Simulation summary

rhombohedral LaInTe₂ in R3m, uniaxial strain ∥ [112̄0]: +1% | r²SCAN | energy relative to the unstrained structure 0.370 meV atom⁻¹ | σ (uniaxial, tension positive) 0.308 GPa
tetragonal Co₄Ni in I4/m | PBEsol | polycrystalline P-wave velocity 6.483 km/s | aggregate shear-wave velocity VS 3.521 km/s | ΘD (elastic) 535.8 K
Ce3CoSn in Pm-3m | PBEsol | net magnetization 0.36 μ_B/atom
orthorhombic ordered In₀.₇₅Al₀.₂₅P₀.₅As₀.₅ in Amm2, uniaxial strain ∥ [001]: +1% | HSE06 | minimum optical phonon frequency ω_min at the Γ point (imaginary modes negative) 48.89 1/cm
orthorhombic ordered Sn₀.₂₅Si₀.₇₅ in Cmcm, (100)-plane biaxial strain: -2.25% | SevenNet-l3i5 (machine-learned potential) | energy relative to the unstrained structure 8.450 meV atom⁻¹ | half-trace of the in-plane stress tensor (compression negative) -2.520 GPa
TiRh2 in P63/mmc | r²SCAN+rVV10 | mean atomic volume 14.2 Å^3/atom
LuHBr2 in P63/mmc | rVV10 | minimum optical phonon frequency ω_min at the Γ point (imaginary modes negative) 16.75 1/cm
cubic BaPbNb₂O₆ in Fm3̄m, under an applied pressure of 7.5 GPa | LDA | D(E) averaged from about 0.2 eV below to about 0.2 eV above EF 0.278 states/eV per atom
orthorhombic SnTe in Pnma | HISS+SOC | computed smallest direct gap 0.960 eV [measured: SnTe (NaCl type, Fm-3m): band gap = 0.18 eV (at L)]
monoclinic CaYLiS₃ in C2/m | r²SCAN (remark: doubtful) | directional harmonic mean hole mass ⟨1/mh*⟩⁻¹ 0.715 m₀
SrRh2B2N in I4/mmm | SevenNet-l3i5 (machine-learned potential) | bulk modulus 159 GPa
cubic Ag₃SbO₄ in P4̄3n, uniaxial strain ∥ [110]: -2% | BEEF-vdW | D(E) averaged from about 0.4 eV below to about 0.4 eV above EF 0.411 states/eV per atom | energy relative to the unstrained structure 0.621 meV atom⁻¹ | σ (uniaxial, tension positive) -0.569 GPa
monoclinic BaSrCaB₂O₆ in Cm | PBEsol | computed smallest direct gap 3.994 eV
CoPdCu2In in P3m1, on the lattice of CoPdAu2In | r²SCAN | net magnetization 0.43 μ_B/atom
CaZr2SeO8 in Cmmm | r²SCAN | mean atomic volume 12.1 Å^3/atom
tetragonal ordered Sr₂.₅Ca₀.₅MgAg₂ in I4/mmm, in the BaSr₅Mg₂Ag₄ lattice | HSE06 | computed energy gap 0.00 eV
Ag3AuInSn in P3m1 | r²SCAN+SOC (remark: doubtful: it includes the strain energy of another functional's geometry) | formation energy 0.06 eV/atom
BaLa2Se3 in P-3m1, +3.6% shear strain between [11-20] and [0001] | PET-MAD-S 1.6 (machine-learned potential) (remark: without LO-TO splitting) | ω_max(Γ) 182 1/cm
tetragonal HfPt₈ in I4/mmm | r²SCAN-L | formation energy -0.53 eV/atom
RbLaIn2Cl6 in R3, +1.6% biaxial strain in the (10-10) plane | r²SCAN | computed energy gap 3.65 eV
tetragonal Mg₃BN₃ in P4/mmm, (001)-plane biaxial strain: +3% | r²SCAN0 | computed smallest direct gap 2.224 eV | energy relative to the unstrained structure 16.22 meV atom⁻¹ | half-trace of the in-plane stress tensor (compression negative) 7.963 GPa
cubic CrFe₄Pd in F4̄3m | MACE-MPA-0 (machine-learned potential) | mean atomic volume 12.6 Å^3/atom
hexagonal TiO in P6̄2m, (101̄0)-plane biaxial strain: -2.4% | AM05+U | D(E) averaged from about 0.2 eV below to about 0.2 eV above EF 0.112 states/eV per atom | energy relative to the unstrained structure 17.96 meV atom⁻¹ | half-trace of the in-plane stress tensor (compression negative) -11.16 GPa
tetragonal GaAl₂BN₄ in I4̄2m, under an applied pressure of 3 GPa | PET-MAD-S 1.6 (machine-learned potential) | mean atomic volume 9.2 Å^3/atom